We ran HSE06 on r²SCAN geometries on a Zn atom (neighbours O at 1.87, 2.02, 2.08 and 2.20 Å; H at 1.69 Å; nearest metal In at 2.90 Å; 1.69 Å from the defect) at interstitial H (charge 0; as H on metal; nearest metals Zn at 1.7 Å, In at 2.4 Å, Zn at 2.7 Å, Zn at 3.0 Å and Zn at 3.8 Å) in amorphous InGaZnO4 of low density (5.53 g/cm³) (remark: a learned potential made the glass; the structure isn't a minimum in HSE06; this form is never the stable one in HSE06) and found that its l = 0 component of the spin population in the atom's PAW augmentation sphere is -0.012 electrons, its p component of the local spin magnetization in the PAW sphere is 0.018 electrons and its d spin density integrated over the atom's PAW sphere is 0.083 electrons.
We ran r2SCAN meta-GGA on an H atom (neighbours Ga at 1.71 Å (which has 3 O), Ga at 1.78 Å (4 O); nearest O at 2.44 and 2.48 Å) at an O vacancy holding one H (charge 0; as H on metal; the missing O was bonded to 3 Ga; nearest metals Ga at 1.6 Å, Ga at 1.8 Å, Ga at 2.0 Å, Ga at 3.5 Å and Ga at 3.5 Å) in amorphous Ga-Zn oxide (Ga:Zn = 5:1) (remark: a learned potential made the glass; the structure isn't a minimum in HSE06; this form is never the stable one in HSE06) and found that its l = 0 component of the spin population in the atom's PAW augmentation sphere is 0.069 electrons.
When an O atom (neighbours Ga at 1.77 Å (which has 3 O), Ga at 1.86 Å (4 O); 2.76 Å from the defect) at an O vacancy (charge +1; the missing O was bonded to 2 Ga and 1 Zn; nearest metals Ga at 1.9 Å, Zn at 2.0 Å, Ga at 2.2 Å, Ga at 3.7 Å and Zn at 3.9 Å) in amorphous oxide with a metal composition of In:Ga:Zn = 1:3:2 is calculated with HSE06 on r²SCAN geometries (remark: a learned potential made the glass; this form is never the stable one in HSE06), the l = 0 component of the spin population in the atom's PAW augmentation sphere is 0.004 electrons and the p component of the local spin magnetization in the PAW sphere is 0.044 electrons.
When an O atom (neighbours Ga at 1.84 Å (which has 4 O), Ga at 1.89 Å (3 O), Zn at 2.02 Å (4 O); 2.66 Å from the defect) at an O vacancy (charge +1; the missing O was bonded to 1 In and 2 Ga; nearest metals Ga at 1.6 Å, Ga at 2.8 Å, In at 2.8 Å, In at 2.9 Å and Zn at 3.2 Å) in amorphous In-Ga-Zn oxide (In:Ga:Zn = 1:2:1) is calculated with LAK on r²SCAN geometries (remark: a learned potential made the glass; this form is never the stable one in HSE06), the l = 0 component of the spin population in the atom's PAW augmentation sphere is 0.008 electrons and the p component of the local spin magnetization in the PAW sphere is 0.063 electrons.